Task: estimate the HSE result for vanadium incorporated on the Zn sublattice in ZnO (charge +1, spin 1, about C3v symmetry, nucleus: V with 4 O at 1.91 to 1.92 Å, part of the defect and with the most spin) (remark: not checked against measurements).
Answer: quadrupole coupling eQVzz/h of ⁵¹V 0.00 MHz

Task: estimate the DD-PBE0 on HSE06 geometries result for P incorporated on the Si sublattice paired with vanadium incorporated on the Si sublattice in 4H-SiC (P63mc) (4H polytype, charge +1, spin 1/2, on the quasi-cubic site of Si and the quasi-cubic site of Si, about C1 symmetry, nucleus: V with 4 C at 1.95 to 2.00 Å, part of the defect and with the most spin) (remark: not checked against measurements).
Answer: quadrupole coupling eQVzz/h of ⁵¹V -5.74 MHz